DFT results

## Ti2VTc (No. 225), (1 1 0) facet
DFT (r2SCAN) results
electron work function: 4.45 eV

## Mg3Ni2Mn3O8 (No. 166), temperature: 300
r²SCAN+U results
remark: without scattering by spins
largest principal value of the r2SCAN+U BTE lattice thermal conductivity tensor at room temperature: 11.97 W m-1 K-1
average κL at room temperature without isotope scattering (r2SCAN+U, phonon BTE): 11.97 W m-1 K-1
lattice thermal conductivity along the a axis at room temperature from the Boltzmann transport equation with r2SCAN+U: 11.97 W m-1 K-1
b-axis κL at room temperature from the phonon BTE with r2SCAN+U: 11.97 W m-1 K-1
lattice thermal conductivity along the c axis at room temperature (BTE, r2SCAN+U): 11.66 W m-1 K-1

## TiCoB4 (No. 55), (2 1 1) facet, NM calculation
DFT (r2SCAN) results
electron work function: 4.87 eV

## aluminum phosphide (AlP) (No. 136)
DFT (r2SCAN) results
density ρ: 2.24 g/cm^3
decomposition energy ΔEd (compound minus competing phases): 72 meV per atom
cohesive energy: 4.16 eV/atom
measured: AlP (F-43m): cohesive energy 197.6 kcal/mol (atomization energy per formula unit); AlP (cubic, F-43m): density 2.4 g/cm³ (300 K)

## MgVO2 (No. 123), temperature: 300
r²SCAN+U results
4-phonon to total scattering rate ratio τ_4ph⁻¹/τ_tot⁻¹ for heat-carrying modes (phonon BTE, r2SCAN+U, 300 K): 10.0 %
phonon mean free path at 50% cumulative lattice thermal conductivity at room temperature (BTE, r2SCAN+U): 39.2 nm

## Al3Te5 (No. 51)
DFT (r2SCAN) results
density ρ: 4.50 g/cm^3
decomposition energy ΔEd (compound minus competing phases): 18 meV per atom
cohesive energy: 3.28 eV/atom

## ScOsGe (No. 189), (0001) facet
DFT-PBEsol results
E_surf: 2.26 J/m²

## Zn4BiSb7 (No. 4), (0 3 1) facet
r²SCAN+rVV10 results
remark: may be polar
E_surf: 0.56 J/m²

## Li8Mg4Hg3ZnP8 (No. 115)
DFT (r2SCAN) results
bulk modulus B0: 59 GPa

## TiSn3Ge4O16 (P2)
r²SCAN with the gap of HSE06, with independent particles results
maximum principal long-wavelength index of refraction: 2.05
WDD single-effective-oscillator energy Eo: 9.2 eV

## BaMnF6 (No. 166)
DFT (r2SCAN) results
remark: the magnetic order is undecided
maximum atomic magnetic moment μ_max: 2.43 Bohr magnetons
saturation magnetisation μ_0M_s: 0.00 T
energy by which FM order is favored over the best competing order: 0.0 meV per magnetic atom

## Al2Th2O5S2 (No. 139)
hybrid DFT (HSE06) results
calculated bandgap: 2.61 eV